Compound & Symmetry & Case & Theory & Remark & Result \\
\hline
Cu–CH3NC(CH3)NCH2 bond cleavage in adsorbed Cu(CH3NC(CH3)NCH2) on Cu(111), with both fragments staying adsorbed & - & - & RPBE//rev-vdW-DF2 & this method puts whole depositions too far uphill & reaction energy (each species adsorbed separately) 0.32 eV \\
monoclinic Ga2O3 & - & iron-lithium pair (Fe_Ga–Li_Ga), charge +1, spin 3, on the Ga site with 4 O at a mean 1.84 Å and the Ga site with 6 O at a mean 2.00 Å, about C1 symmetry, nucleus: Ga with 4 O at 1.82 to 1.90 Å, 5.42 Å from the atom with the most spin & PBEsol on HSE06 geometries & not a gapped ground state in this method; the isotropic part lacks core polarization & isotropic ⁶⁹Ga hyperfine coupling a -12.2 MHz; axial ⁶⁹Ga hyperfine coupling b (A∥ = a + 2b) 0.23 MHz \\
monoclinic HfO2 & - & technetium atom occupying a hafnium lattice site, charge 0, spin 3/2, about C1 symmetry, nucleus: O with 1 Tc at 1.93 Å and 2 Hf at 2.06 to 2.16 Å, 1.93 Å from the atom with the most spin & HSE06 & - & net p spin on the atom (in its PAW sphere) 0.063 electrons \\
bare InP(110) & - & C atom (bonded to H and 2 C; one of 3 alike) of intact adsorbed pyridine, coverage 0.68 per nm² & r²SCAN on r²SCAN+rVV10 geometries & - & Bader charge of C (ground state) 0.14 e; range of the initial-state C 1s shifts over the like atoms (highest less lowest) 0.28 eV \\
RuO2 & P42/mnm, #136 & carbon interstitial defect, another low site, C next to 3 O, host Ru displaced off the lattice sites, 1.12 Å from the nearest ideal Ru site & r²SCAN & run without spin, though r2SCAN would give the crystal moments & shortest C-O distance 1.29 Å \\
bare diamond(100), with symmetric dimers (2×1) & - & surface C atom (bonded to H and 3 C; 0.1 Å above the adsorbate-free surface's top heavy atom) beside reacted AlMe2Cl (split into CH2AlCl (on C), CH3 (on C) and H (on C)), coverage 0.99 per nm² & r²SCAN ΔSCF on r²SCAN+rVV10 geometries & its lab check passed, but had no case like this; other products may be lower & core-level C 1s binding energy (from the vacuum level of the adsorbate-free surface, calibrated to one measured line) 290.44 eV; core-level C 1s binding-energy shift (relative to the substrate's own line) -0.52 eV; initial-state part of the C 1s shift (relative to the substrate's own line) -0.67 eV; final-state (screening) part of the C 1s shift (relative to the substrate's own line) 0.15 eV \\
amorphous oxide of In and Zn in the atomic ratio 1:2 & - & O atom (bonded to 1 In and 3 Zn; 2.93 Å from the defect) at an O vacancy holding one H (charge +1; as H on metal; the missing O was bonded to 2 In and 2 Zn; nearest metals Zn at 1.9 Å, In at 2.1 Å, In at 2.2 Å, Zn at 2.7 Å and Zn at 3.4 Å) & r²SCAN & not checked against measurements; a learned potential made the glass; includes a lasting rearrangement of the glass; without the cell's charged background, about 0.2 eV higher per unit of positive charge; with the core hole its sign may differ & initial-state O 1s binding-energy shift (relative to its element's mean in the defect-free film) -0.14 eV; initial-state O 1s binding-energy shift (relative to the same atom without the defect) -0.07 eV \\
amorphous Ga-Zn oxide (Ga:Zn = 1:1) & - & O atom (bonded to 2 Ga and 1 Zn; 3.75 Å from the defect) at an O vacancy holding one H (charge -1; as H on metal; the missing O was bonded to 2 Ga and 1 Zn; nearest metals Ga at 1.4 Å, Ga at 2.0 Å, Zn at 2.0 Å, Ga at 3.3 Å and Ga at 3.5 Å) & r²SCAN & not checked against measurements; a learned potential made the glass; metals trap two of the electrons; includes a lasting rearrangement of the glass; without the cell's charged background, about 0.2 eV higher per unit of positive charge; with the core hole its sign may differ & initial-state O 1s binding-energy shift (relative to its element's mean in the defect-free film) 0.01 eV; initial-state O 1s binding-energy shift (relative to the same atom without the defect) -0.04 eV \\